Formula	Space group	Case	Method	Separation of the aluminum–scandium neighbours most extended by the load when sheared to 0% strain [Å]	Separation of the aluminum–scandium neighbours most extended by the load when sheared to 1.4% strain [Å]	Separation of the aluminum–scandium neighbours most extended by the load when sheared to 3.5% strain [Å]	Separation of the aluminum–scandium neighbours most extended by the load when sheared to 7% strain [Å]	Separation of the aluminum–scandium neighbours most extended by the load when sheared to 10.5% strain [Å]	Separation of the aluminum–scandium neighbours most extended by the load when sheared to 14% strain [Å]
Al3Sc	Pm-3m	L12 structure, in shear on (110) along [1-10], other stresses relaxed	r2SCAN	2.887	2.897	2.914	2.943	2.974	3.008